First-principles data

DFT-r2SCAN predicts that ZrBaAs₂O₈ in C2/m, #12 (same cell size and shape as BaTiAs₂O₈) has a calculated smallest direct gap of 4.530 eV.
DFT-HSE06 predicts that Ga2AlPSb2 in Imm2 has a calculated smallest direct gap of 0.942 eV.
SCAN0 gives rock-salt MgSe (-1% (001) biaxial strain) a calculated smallest direct gap of 4.792 eV. In the lab, unstrained MgSe (zinc blende, F-43m) shows a band gap of 4.05 eV (300 K).
DFT-HSE06 gives LuY₂LaO₆ in P3m1, #156 (-1.5% (0001) biaxial strain) a calculated smallest direct gap of 5.836 eV, an energy relative to the unstrained cell of 5.711 meV/atom and a mean in-plane stress, positive in tension of -4.429 GPa.